Simulation summary

r²SCAN+rVV10 predicts that MeOH adsorbed on bare monoclinic ZrO2(001) (coverage 0.93 per nm², intact) (remark: the surface is metastable, as it has a lower form; at best metastable, as a reacted form is lower in r2SCAN+rVV10) has a shortest bond length between an O atom of the adsorbate and an Zr atom of the surface of 2.35 Å, a minimum H···O distance of the O–H···O hydrogen bonds donated by the adsorbate of 1.67 Å, a largest change in O-H bond length on adsorption of 0.049 Å, a largest change in C-O bond length on adsorption of 0.029 Å and a largest change in C-H bond length on adsorption of -0.011 Å.